First-principles data

When HfNbMn2 in P4/mmm is calculated with OFR2, the average DOS within approximately ±0.4 eV of the Fermi level is 0.816 states/eV per atom, the spin polarization near the Fermi level is -30.99 % and the largest on-site spin moment is 0.390 μB.

When B2AsP in P-4m2 (2/2 SL) is calculated with DFT (r2SCAN), the mean atomic volume is 13 A^3/atom.